Computed values

Compound; Symmetry; Case; Method; Remark; Theoretical E_gap [eV]
Sn₂Mo; P6₂22; -; HSE06@PBE; doubtful: the step to a band edge, which was taken from another method's bands, may not hold here; 0.7
BiSnSbTe₄; -; sheet; DFT (LDA); -; 0.6